DFT results

We ran PBEsol on Sr6Ru2ZnO12 (C2/m) (-2.4% biaxial strain in the (001) plane) and found that its calculated band-gap energy is 0.00 eV.

When AuAg2Cl3 (Cmcm) is calculated with SevenNet-0 (machine-learned potential) (remark: doubtful: it relaxed to a cell whose proportions differ from the given one's by over 8%; without LO-TO splitting), the ω_max(Γ) is 218 cm⁻¹.